First-principles data

We ran HSE06 on Nd2ONBr in P3m1, trigonal (remark: 4f levels left out) and found that its calculated band gap Eg is 3.36 eV.
When Pd8InBi2 in Immm, orthorhombic is calculated with r2SCAN, the atomic volume is 17.7 Å^3/atom.
We ran r2SCAN on La2Rh3PdIn2 in P3m1, trigonal and found that its ħω_p is 3.56 eV, its root-mean-square Fermi velocity is 4.35 ×10⁵ m/s, its ρ0λ product is 18.0 ×10⁻¹⁶ Ω m², its lowest Drude plasma frequency is 2.49 eV, its max. plasma freq. is 3.99 eV and its resistivity × MFP along the best axis is 14.7 ×10⁻¹⁶ Ω m².
We ran r2SCAN on BaLaPd4Sn2 in P-6m2, hexagonal and found that its volume-normalised absorption cross-section of a small spherical particle in water over 400–700 nm is 26 μm²/μm³ and its volume-normalised absorption cross-section of a small spherical particle in water over 700–1350 nm is 8.8 μm²/μm³.
We ran r2SCAN on ZrPd3 in P63/mmc, hexagonal and found that its DOS at the Fermi level is 0.37 per eV per atom.
When DyZn5 in P6/mmm, hexagonal is calculated with r2SCAN, the elastic modulus c11 is 153 GPa, the elastic modulus c12 is 61.7 GPa, the elastic modulus c13 is 55.0 GPa, the elastic modulus c33 is 191 GPa and the elastic modulus c44 is 67.3 GPa.
We ran r2SCAN on Cs3RbV2O7 in C2/m, monoclinic and found that its mean Bader basin volume V_Bader of Cs is 34.2 Å³, its mean Bader basin volume V_Bader of Rb is 26.1 Å³, its mean Bader basin volume V_Bader of V is 7.7 Å³ and its mean Bader basin volume V_Bader of O is 18.5 Å³.
We ran r²SCAN+U on SrCrVO5 in C2/c and found that its mh* along c is 1.4 m0 and its m*h,b is 48 m0.
When FePt4ZnGa2 in P4/mmm is calculated with r2SCAN, the average QTAIM charge of Fe is 0.87 e, the average QTAIM charge of Pt is -0.80 e, the average QTAIM charge of Zn is 0.69 e and the average QTAIM charge of Ga is 0.83 e.
When TlSCN (thallium thiocyanate) in Pbcm, orthorhombic is calculated with r²SCAN shifted to the HSE06 gap, the static refractive index n(0) is 2.19, the ε_inf is 4.82, the refractive index at 589 nm is 2.31, the long-wavelength refractive-index anisotropy is 0.311, the birefringence (λ = 589 nm) is 0.354 and the Abbe coefficient is 13.
We ran r2SCAN on FeCu3 in P-6m2, hexagonal and found that its lightness (L*) is 81, its redness (a*) is 2, its b* value is 2 and its CIELAB chroma C* is 3.
We ran r2SCAN on SrTmCuSe3 in Cmcm, orthorhombic and found that its mh* along a is 0.46 m0, its mh* along c is 0.98 m0 and its m*h,b is 1.8 m0.
We ran r2SCAN on Y2Ga3Al in Cm, monoclinic and found that its volume-normalised absorption cross-section of a small spherical particle in water over 400–700 nm is 11 μm²/μm³ and its volume-normalised absorption cross-section of a small spherical particle in water over 700–1350 nm is 5.7 μm²/μm³.
When TiTaMn in Imma, orthorhombic is calculated with r2SCAN, the orbital-resolved DOS at EF for Ti 3d (eV⁻¹ per Ti atom) is 0.50, the orbital-resolved DOS at EF for Ta 5d (eV⁻¹ per Ta atom) is 0.45 and the orbital-resolved DOS at EF for Mn 3d (eV⁻¹ per Mn atom) is 0.44.
When BiCdF6 in P-31c, trigonal is calculated with r2SCAN, the mean Bader basin volume V_Bader of Bi is 14.7 Å³, the mean Bader basin volume V_Bader of Cd is 14.5 Å³ and the mean Bader basin volume V_Bader of F is 16.8 Å³.
We ran r2SCAN on Ba2LaInO5 in Cmc21, orthorhombic and found that its 5s orbital population per In atom (occupied states) is 0.6, its centroid of the occupied In 5s PDOS (E_VBM = 0) is -4.40 eV, its 5p orbital population per In atom (occupied states) is 0.8, its centroid of the occupied In 5p PDOS (E_VBM = 0) is -2.44 eV, its 2p orbital population per O atom (occupied states) is 5.1 and its centroid of the occupied O 2p PDOS (E_VBM = 0) is -1.17 eV.